Calculated properties

compound, symmetry, case, functional, remark, result
rock-salt titanium nitride, "Fm-3m, cubic", -, DFT (LDA), -, average DOS within approximately ±0.2 eV of the Fermi level 0.421 states/eV per atom; average electron speed at the Fermi level 7.070 10⁵ m/s
Ge2BiSb3Te8, Pm, -, rev-vdW-DF2, -, atomic volume 31.6 A^3/atom
Ca2AgZn(010), "Amm2, orthorhombic", 6.1 Å film, DFT-PBE, doubtful: it includes the strain energy of another functional's geometry, surface formation energy 0.89 J/m^2
HfZrTiN3, Imm2, "(010) surface, 8.9 Å film", DFT-PBEsol, -, surface formation energy 1.60 J/m^2